Calculated properties

aqueous [WOF3(OH)(H2O)]⁻, distorted octahedral, doublet by B3LYP-D4/C-PCM with no outer waters -> shortest W–F bond distance 1.971 angstrom, longest W–F bond length 1.988 angstrom, bond distance between tungsten and the oxo oxygen 1.722 angstrom, d(W–OH) 1.970 angstrom, W–O_w bond distance 2.404 angstrom